Computed values

[LAK on r2SCAN geometries] InGaZnO4 in the amorphous state, In atom (bonded to 6 O; 3.71 Å from the defect) at an O vacancy holding one H (charge +1; as H on metal; the missing O was bonded to 3 In and 1 Ga; nearest metals Ga at 1.9 Å, In at 2.2 Å, In at 2.4 Å, In at 2.6 Å and Ga at 3.6 Å) (remark: such values missed their lab check, which had only other elements; a learned potential made the glass): C_Q (e²qQ/h) of ¹¹⁵In = 164 MHz